Computed values

Within CCSD(T)//ωB97X-D3(BJ), the ionizing collision of an electron with a free CF₄ molecule producing CF₃ + F⁺ + 2e is found to have a thermochemical onset at 0 K of 22.89 eV.
the gas-phase ion-pair formation e⁻ + CF2Br2 → CFBr2⁺ + F⁻ + e⁻ was studied in B2GP-PLYP-D3(BJ)//ωB97X-D3(BJ) (remark: not checked against measurements), where its thermochemical onset at 0 K equals 9.34 eV.
the gas-phase ion-pair formation e⁻ + Hf(MeCp)(NMe2) → Hf(NMe2)⁺ + MeCp⁻ + e⁻ was studied in PBE0-D3(BJ)//ωB97X-D3(BJ) (remark: not checked against measurements; a ground state's spin is unsure), where its thermochemical onset at 0 K equals 8.45 eV.
the gas-phase dissociative ionization e⁻ + AlMe(NMe3) → AlMe + NMe3⁺ + 2 e⁻ was studied in B2GP-PLYP-D3(BJ)//ωB97X-D3(BJ) (remark: not checked against measurements), where its thermochemical onset at 0 K equals 8.26 eV.
Within r2SCAN-D4//ωB97X-D3(BJ), the gas-phase dissociative electron attachment e⁻ + ZnMe(SiCl3) → ZnMe + SiCl3⁻ (remark: not checked against measurements) is found to have a thermochemical onset at 0 K of 0.20 eV.
the gas-phase dissociative ionization e⁻ + SnHBr3 → SnBr3 + H⁺ + 2 e⁻ was studied in PBE0-D3(BJ)//ωB97X-D3(BJ) (remark: not checked against measurements), where its thermochemical onset at 0 K equals 16.30 eV.
the gas-phase dissociative ionization e⁻ + MoCpBr → MoCp + Br⁺ + 2 e⁻ was studied in ωB97M-V//ωB97X-D3(BJ) (remark: not checked against measurements), where its thermochemical onset at 0 K equals 16.32 eV.
Within B2GP-PLYP-D3(BJ)//ωB97X-D3(BJ), the gas-phase dissociative electron attachment e⁻ + Mo(O)Et → MoEt + O⁻ (remark: not checked against measurements) is found to have a thermochemical onset at 0 K of 4.90 eV.
the gas-phase ion-pair formation e⁻ + RuF2Cl2 → RuF2Cl⁺ + Cl⁻ + e⁻ was studied in B2GP-PLYP-D3(BJ)//ωB97X-D3(BJ) (remark: not checked against measurements; a ground state's spin is unsure), where its thermochemical onset at 0 K equals 8.84 eV.
the formation of SiH₂⁻ and neutral SiH₂ by electron attachment to gas-phase Si₂H₄ (parent molecule: disilene) was studied in B2GP-PLYP-D3(BJ)//ωB97X-D3(BJ) (remark: not checked against measurements), where its thermochemical onset at 0 K equals 1.61 eV.
the reaction CHBrI(g) + e⁻ → CBrI(g) + H⁻(g) was studied in ωB97M-V//ωB97X-D3(BJ) (remark: not checked against measurements), where its thermochemical onset at 0 K equals 3.07 eV.
the gas-phase dissociative electron attachment e⁻ + CF3CH2CHF2 → CHF2CHCF3 + H⁻ (parent molecule: 1,1,1,3,3-pentafluoropropane) was studied in ωB97M-V//ωB97X-D3(BJ) (remark: not checked against measurements), where its thermochemical onset at 0 K equals 3.68 eV.